(001)-oriented polar orthorhombic Hf$_{0.5}$Zr$_{0.5}$O$_2$ (space group Pca2_1) between short-circuited (110)-oriented molybdenum electrodes, 8 cation planes thick, ordered alloy, bcc Mo strained to fit the film, abrupt single-domain model, polarization counted from cubic fluorite, polarized from bottom to top, with one O vacancy between cation planes 4 and 5 from the bottom, on a site that is threefold in the bulk, one per 79 Å², neutral cell; PBEsol with a finer k-mesh on r2SCAN+rVV10 geometries (remark: not checked against measurements); uncorrected E$_{vac}$ relative to O$_2$ at 0 K: 6.29 eV
a shorted capacitor of polar (Pca21) Hf0.5Zr0.5O2 (111) between Ru(0001) electrodes, 6 cation planes thick, ordered alloy, hcp Ru strained to fit the film, abrupt single-domain model, polarization counted from cubic fluorite, polarized from bottom to top, with one O vacancy just under cation plane 3 from the bottom (by its place in the cubic fluorite), on a site that is threefold in the bulk, one per 45 Å², neutral cell; r2SCAN+rVV10 (remark: not checked against measurements; includes a change in the film far from the defect); uncorrected E$_{vac}$ relative to O$_2$ at 0 K: 6.53 eV
short-circuited TiN(111)/Hf$_{0.5}$Zr$_{0.5}$O$_2$(001)/TiN(111) capacitor with a polar Pca2_1 film and Ti-terminated electrodes, 8 cation planes thick, ordered alloy, rock-salt TiN strained to fit the film, abrupt single-domain model, polarization counted from cubic fluorite, polarized from bottom to top, with one O vacancy between cation planes 7 and 8 from the bottom, on a site that is threefold in the bulk, one per 79 Å², neutral cell; r2SCAN+rVV10 (remark: not checked against measurements; the film became distorted at an interface); uncorrected E$_{vac}$ relative to O$_2$ at 0 K: 5.88 eV; Bader electron transfer ΔN (defect → bottom-electrode atoms): -0.03; net electrons gained by the top electrode's host atoms from the defect (QTAIM): -0.14
ferroelectric orthorhombic (Pca2_1) Hf$_{0.5}$Zr$_{0.5}$O$_2$(111) sandwiched between short-circuited Rh(111) electrodes, 6 cation planes thick, ordered alloy, fcc Rh strained to fit the film, abrupt single-domain model, polarization counted from cubic fluorite, polarized from bottom to top, with one O vacancy just above cation plane 5 from the bottom (by its place in the cubic fluorite), on a site that is threefold in the bulk, one per 45 Å², neutral cell; r2SCAN+rVV10 (remark: not checked against measurements; the defect is spread over several sites); uncorrected E$_{vac}$ relative to O$_2$ at 0 K: 5.13 eV; Bader electron transfer ΔN (defect → bottom-electrode atoms): 0.10; net electrons gained by the top electrode's host atoms from the defect (QTAIM): 0.66